DFT results

Within HSE, ordered ZrS₁.₅Se₀.₅ in Pm, no. 6 (remark: doubtful: it includes the strain energy of another functional's geometry) is found to have a formation enthalpy of -1.7 eV/atom.

Ti5MoAl2C4 in P3m1 was studied in r²SCAN, where its formation enthalpy equals -0.8 eV/atom.

ordered Cd₀.₅Zn₀.₅Se₀.₇₅Te₀.₂₅ in R3m, no. 160 was studied in r²SCAN+rVV10, where its formation enthalpy equals -0.7 eV/atom.

ordered HgSe₀.₆Te₀.₄ in R3m, no. 160 was studied in r²SCAN+SOC, where its formation enthalpy equals -0.2 eV/atom.

IrAsTe in P2₁3, no. 198 was studied in HSE, where its formation enthalpy equals -0.6 eV/atom.

IrCd₂ in Fm3̄m, no. 225 was studied in HSE, where its formation enthalpy equals 0.3 eV/atom.

BaSrZnO₂Br₂ in Cm, no. 8 was studied in MS-PBEl, where its formation enthalpy equals -2.2 eV/atom.

Within GGA-PBEsol, Sr2AgMg in P4/mmm is found to have a formation enthalpy of -0.1 eV/atom.

CaMn₂NP in Cmcm, no. 63 was studied in PET-OMat-S (machine-learned potential), where its formation enthalpy equals -0.9 eV/atom.

Within MACE-MPA-0 (machine-learned potential), V₂ZnN in P6₃/mmc, no. 194 is found to have a formation enthalpy of -0.7 eV/atom.

Within LDA, W₂GaP in P4mm, no. 99 is found to have a formation enthalpy of -0.2 eV/atom.

Within r²SCAN, Al₇P₂As₃Sb₂ in R3m, no. 160 is found to have a formation enthalpy of -0.5 eV/atom.

Within GGA-PBEsol, Mg₃Sc₃Cu₂ in P6̄2m, no. 189 is found to have a formation enthalpy of -0.1 eV/atom.

Within PET-OMat-S (machine-learned potential), CuGa2Te4 in P-42m is found to have a formation enthalpy of -0.3 eV/atom.

Sc₃As₂ in R3̄m, no. 166 was studied in GGA-PBEsol, where its formation enthalpy equals -1.0 eV/atom.

Within r²SCAN+rVV10, PdPt₃S₈ in P3̄m1, no. 164 (remark: doubtful: it includes the strain energy of another functional's geometry) is found to have a formation enthalpy of -0.5 eV/atom.